Computed values

Within r2SCAN, a silicon dangling bond with three oxygen back bonds near the interface between SiO2 and Si(001) (model 3) (3.6 Å into the amorphous SiO2 from interface 2, total charge +1, reaction: Si-H + H on an anion → bare Si + H2) (remark: one path at one site in one model; the same calculation in HSE06 missed its lab check) is found to have a relative energy of the initial configuration (zero: isolated neutral dangling bond + gaseous H2 + hole at the top of the Si valence band) of -0.34 eV, a ΔE_TS relative to a lone neutral dangling bond, H2 gas and a hole at E_v of Si of 0.30 eV and a final-state energy minus the summed energies of the lone neutral dangling bond, gas-phase H2 and a hole at the Si valence band edge of -0.01 eV.

a Si dangling bond (backed by two Si and one O) near the interface of HfO2 on Si(001) (0.6 Å into the Si from interface 2, the lower (001) face of Si against HfO2, total charge +1, reaction: Si-H + H in a bond of the channel → bare Si + H2) was studied in HISS (remark: one path at one site in one model; the same calculation in HSE06 missed its lab check), where its relative energy of the initial configuration (zero: isolated neutral dangling bond + gaseous H2 + hole at the top of the Si valence band) equals -0.95 eV, its ΔE_TS relative to a lone neutral dangling bond, H2 gas and a hole at E_v of Si equals 0.31 eV and its final-state energy minus the summed energies of the lone neutral dangling bond, gas-phase H2 and a hole at the Si valence band edge equals -0.51 eV.

Within HSE06, a Si dangling bond with three Si back-bonds in the near-interface region of Si(001) covered by Si2N2O (1.0 Å into the Si from interface 2, total charge +1, reaction: Si-H + H in a bond of the channel → bare Si + H2) (remark: one path at one site in one model; the H2 is bound to the site; the reactants have a lower arrangement; this method missed its lab check) is found to have a relative energy of the initial configuration (zero: isolated neutral dangling bond + gaseous H2 + hole at the top of the Si valence band) of -0.30 eV.

Within r2SCAN, a Si dangling bond (backed by two N and one O) near the interface of Si4O5N2 on Si(001) (1.9 Å into the amorphous Si4O5N2 from interface 1, total charge +1, reaction: Si-H + H on an anion → bare Si + H2) (remark: one path at one site in one model; the bonds that change differ from those named; the reactants have a lower arrangement; not checked against measurements) is found to have a relative energy of the initial configuration (zero: isolated neutral dangling bond + gaseous H2 + hole at the top of the Si valence band) of -0.66 eV.